Computed values

- tetragonal InGaAlP3 in I4mm, in the InGaAlAs3 lattice: r²SCAN mean nearest-neighbour (NN) spacing 2.495 Å, average distance from the P site to its 5 nearest neighbors 2.652 Å